DFT results

Ag₃O in P3̄1m, #162, neutral silver vacancy (V_Ag), 24-atom cell, O-rich by PBEsol -> formation energy 1.13 eV